Calculated properties

In2Au2Ca (I4/mmm, no. 139) | HSE06 hybrid DFT (remark: doubtful: it includes the strain energy of another functional's geometry) | formation energy: -0.50 eV/atom
Nb5Te (Cmmm, no. 65) | PET-OMat-S (machine-learned potential) | formation energy: -0.04 eV/atom
GaGeSb (R-3m, no. 166) | DFT (PBEsol) | formation energy: 0.00 eV/atom
silver dithionate (C2/m, no. 12) | SevenNet-l3i5+D3(BJ) (machine-learned potential) | formation energy: -0.79 eV/atom
ordered Y2Te0.5S0.5Se2 (Cm, no. 8) | HSE06 hybrid DFT | formation energy: -2.12 eV/atom
W5Nb2 (R-3m, no. 166) | SevenNet-0 (machine-learned potential) | formation energy: -0.17 eV/atom
SnCuPd4 (C2/m, no. 12) | r2SCAN meta-GGA | formation energy: -0.34 eV/atom
Pb3Ba5O8 (I4mm, no. 107) | SevenNet-0+D3(BJ) (machine-learned potential) | formation energy: -2.04 eV/atom